DFT results

Q: What does ωB97M-V//r2SCAN+rVV10 give for SiF3 adsorbed on the hydroxylated (0001) surface of α-Al2O3, with 15.3 bridging OH groups per nm² (adsorbed without dissociation, 0.73/nm²) (remark: not checked against measurements)?
A: The adsorption energy (negative if bound) is -0.91 eV.

Q: What does RPA+rSE@PBEsol//r2SCAN+rVV10 give for HF on a-SiO2 with 2.1 Me3SiO and 2.1 OH per nm² (adsorbed without dissociation, 0.69/nm²) (remark: not checked against measurements; distant slab atoms move, so it may depend on the cell's size; one small patch, and a learned potential made the glass; the surface is metastable, as it has a lower form)?
A: The adsorption energy (negative if bound) is -0.54 eV.

Q: What does RPBE-D3//r2SCAN+rVV10 give for TiCl4 adsorbed on amorphous HfO2 with 6.7 OH per nm² (coverage 0.84 per nm², intact) (remark: not checked against measurements; one small patch, and a learned potential made the glass; a bond of the surface opens)?
A: The adsorption energy (negative if bound) is -1.85 eV.

Task: estimate the RPBE//rev-vdW-DF2 result for adsorbed cyclo-C(CHCH2)CHCHCHCHCH on the (110) surface of molybdenum (remark: the same calculation in rev-vdW-DF2 missed its lab check).
Answer: adsorption energy (negative if bound) -1.88 eV and formation energy (against CH4(g) and H2(g)) 7.94 eV

Q: What does r2SCAN+rVV10//rev-vdW-DF2 give for CO2 adsorbed on (112)-oriented, Si-terminated tetragonal MoSi2 after prior adsorption of 7.3 O atoms/nm² (surface cell area 1.24 nm²) (remark: the same calculation in rev-vdW-DF2 missed its lab check on clean surfaces; the surface itself rearranges; the layer rearranges into a lower form than its reference; the layer has a lower arrangement that the search missed; may include a further rebuilding of the surface)?
A: The adsorption energy (negative if bound) is -2.05 eV and the change in adsorption energy from the clean surface (positive if weaker) is -1.13 eV.

Task: estimate the RPBE//rev-vdW-DF2 result for CHCOH adsorbed on the Ru(0001) surface (remark: the same calculation in rev-vdW-DF2 missed its lab check).
Answer: adsorption energy (negative if bound) -2.76 eV and formation energy (against CH4(g), H2O(g) and H2(g)) 2.88 eV

Q: What does r2SCAN+rVV10 give for dicobalt hexacarbonyl tert-butylacetylene adsorbed on β-Si3N4(0001) with 6.0 NH2 and 6.0 NH per nm² (adsorbed without dissociation, 0.67/nm²) (remark: not checked against measurements)?
A: The adsorption energy (negative if bound) is -0.89 eV.

Task: estimate the RPBE-D3//r2SCAN+rVV10 result for MeOH adsorbed on Si(100)-(2×1), with one H on each dimer atom (adsorbed without dissociation, 0.85/nm²) (remark: not checked against measurements).
Answer: adsorption energy (negative if bound) -0.22 eV